Within transition-state theory on r²SCAN+rVV10, the reaction B-C + H2O → B-OH + H-C of one molecule with one B-C bond in amorphous SiBCN with 8 at.% H (Si28B24N54C8H10 model) (one typical scissile bond (1.61 Å), attack at B bearing 2 N and 1 C, leaving-group C attached to 1 B and 3 Si at 102°, 110° and 132° to the scissile bond) (remark: not checked against measurements; the glass is a bond-switching model; other bonds change too; this glass's gap and easiest reactions may be those of defects; may be several orders of magnitude too high; a higher saddle may lie on the way; no tunnelling or back reaction) is found to have a common logarithm of the rate constant in s⁻¹ at T = 25 °C, given a molecule neighboring the bond of -13.5 and a log10 per-bond rate (s⁻¹, equilibrated with 1 bar of gas, 25 °C) of -13.5.
The reaction N-H* + MoCl5 → N-MoCl4* + HCl at a full inhibitor layer of pivalic acid (bound by tBuCOOH + NH2* → C5H9O2* + NH3; 3.4 per nm²) on a-Si3N4 with an areal density of 4.3 per nm² for NH2 and 4.3 per nm² for NH (lateral cell area 1.16 nm², under 10 Pa of gas) was studied in transition-state theory on HSE06-D3(BJ)//r²SCAN+rVV10 (remark: not checked against measurements; from a constrained structure, not a true saddle; its edge-sharing tetrahedra may be unusually reactive; its electronic state is in doubt; one patch of a glass that a learned potential made; the slab has a lower form; with estimated vibrations), where its lg(k/s⁻¹) for the reaction starting from the adsorbed state, 400 °C equals -30.3.